According to PBEsol, Pb₂Si₂GeC₃ (space group Fmm2, No. 42) has a volumetric mass density of 7.261 g/cm³, a mean distance to the closest neighbouring atom of 2.060 angstrom, a length of lattice vector a of 6.525 angstrom, a cell length b of 7.383 angstrom, a lattice constant c of 11.00 angstrom and an average bond length from Ge to its 4 closest atoms of 2.523 angstrom.
According to PBE, Pb₂TeSe (space group P4/mmm, No. 123) has a volumetric mass density of 7.845 g/cm³, a mean distance to the closest neighbouring atom of 3.202 angstrom, an average bond length from Te to its 6 closest atoms of 3.203 angstrom and an average bond length from Se to its 6 closest atoms of 3.203 angstrom.